{"formula": "tetragonal Cr2CuO4", "sg": "I4_1/amd, No. 141", "xc": "r²SCAN+U", "shear modulus μ [GPa]": 83, "Young modulus [GPa]": 216}
{"formula": "Ti3Ge", "sg": "I-4, No. 82", "xc": "DFT-r2SCAN", "shear modulus μ [GPa]": 64, "Young modulus [GPa]": 165}